DFT results

| Formula | Space group | Functional | Result |
|---|---|---|---|
| monoclinic C$_4$H$_8$Cl$_2$CuN$_2$O$_4$ | C2/c | r²SCAN+rVV10 shifted to the HSE06 gap | long-wavelength refractive index 1.80; high-frequency dielectric constant ε$_∞$ 3.25; index of refraction n for 589 nm light 1.87; optical birefringence (λ → ∞) 0.425; 589 nm birefringence 0.510; Abbe number 15 |
| monoclinic lithium arsenide (LiAs) | P2$_1$/c | r²SCAN shifted to the HSE06 gap | long-wavelength refractive index 3.41; high-frequency dielectric constant ε$_∞$ 11.6; index of refraction n for 589 nm light 4.18; optical birefringence (λ → ∞) 0.056; 589 nm birefringence 0.581; direct-transition absorption onset at α = 1 × 10⁴ cm⁻¹ 1.48 eV |
| cubic ZrNiIrAl intermetallic | F$\bar{4}$3m | r²SCAN shifted to the HSE06 gap | long-wavelength refractive index 5.70; high-frequency dielectric constant ε$_∞$ 32.5; index of refraction n for 589 nm light 2.27; direct-transition absorption onset at α = 1 × 10⁴ cm⁻¹ 1.30 eV; computed E$_{onset}$ − E$_g$ 0.20 eV; direct-transition absorption onset at α = 10 × 10⁴ cm⁻¹ 1.42 eV |
| rhombohedral thallium lead indium bromide (TlPb$_2$InBr$_6$) | R3 | r²SCAN+rVV10 shifted to the HSE06 gap | long-wavelength refractive index 2.18; high-frequency dielectric constant ε$_∞$ 4.75; index of refraction n for 589 nm light 2.30; optical birefringence (λ → ∞) 0.071; 589 nm birefringence 0.083; Abbe number 12 |
| triclinic NbSe$_2$IBr | P$\bar{1}$ | r²SCAN+rVV10 shifted to the HSE06 gap | long-wavelength refractive index 2.66; high-frequency dielectric constant ε$_∞$ 7.06; index of refraction n for 589 nm light 2.94; optical birefringence (λ → ∞) 0.266; 589 nm birefringence 0.389; direct-transition absorption onset at α = 1 × 10⁴ cm⁻¹ 2.03 eV |
| Cs2CdBr2Cl2 | I4/mmm | r²SCAN+rVV10 shifted to the HSE06 gap | long-wavelength refractive index 1.75; high-frequency dielectric constant ε$_∞$ 3.06; index of refraction n for 589 nm light 1.78; optical birefringence (λ → ∞) 0.032; 589 nm birefringence 0.037; Abbe number 32 |
| triclinic lanthanum bismuth iron oxide (LaBi$_4$Fe$_5$O$_{15}$) | P1 | r²SCAN+U shifted to the HSE06 gap | long-wavelength refractive index 2.43; high-frequency dielectric constant ε$_∞$ 5.93; index of refraction n for 589 nm light 2.56; optical birefringence (λ → ∞) 0.086; 589 nm birefringence 0.109; Abbe number 14 |
| RbK2Pb2F7 | C2/m | r²SCAN shifted to the HSE06 gap + spin-orbit coupling | long-wavelength refractive index 1.60; high-frequency dielectric constant ε$_∞$ 2.55; index of refraction n for 589 nm light 1.62; optical birefringence (λ → ∞) 0.014; 589 nm birefringence 0.017; Abbe number 29 |
| monoclinic AgTaO$_2$F$_2$ | P2$_1$/m | r²SCAN shifted to the HSE06 gap | long-wavelength refractive index 1.84; high-frequency dielectric constant ε$_∞$ 3.38; index of refraction n for 589 nm light 1.87; optical birefringence (λ → ∞) 0.192; 589 nm birefringence 0.209; Abbe number 37 |
| orthorhombic cesium sodium tin oxide (CsNaSnO$_3$) | Cmcm | r²SCAN shifted to the HSE06 gap | long-wavelength refractive index 1.78; high-frequency dielectric constant ε$_∞$ 3.18; index of refraction n for 589 nm light 1.82; optical birefringence (λ → ∞) 0.046; 589 nm birefringence 0.051; Abbe number 32 |
| tetragonal Cs$_2$NbI$_2$Br$_4$ | I4/mmm | r²SCAN+rVV10 shifted to the HSE06 gap | long-wavelength refractive index 2.09; high-frequency dielectric constant ε$_∞$ 4.39; index of refraction n for 589 nm light 2.01; optical birefringence (λ → ∞) 0.105; 589 nm birefringence 0.015; direct-transition absorption onset at α = 1 × 10⁴ cm⁻¹ 1.55 eV |
| monoclinic lanthanum cobalt tin oxide (La$_2$CoSnO$_6$) | P2$_1$/c | r²SCAN+U shifted to the HSE06 gap | long-wavelength refractive index 2.06; high-frequency dielectric constant ε$_∞$ 4.25; index of refraction n for 589 nm light 2.10; optical birefringence (λ → ∞) 0.024; 589 nm birefringence 0.025; Abbe number 36 |